We ran DFT (r2SCAN) on Ga5Ni2Sr in Immm and found that its cell volume per atom is 17.2 Å³/atom.

When LaMg4Ir in Pmma is calculated with DFT (r2SCAN), the G-modulus is 26 GPa and the modulus of elasticity is 66 GPa.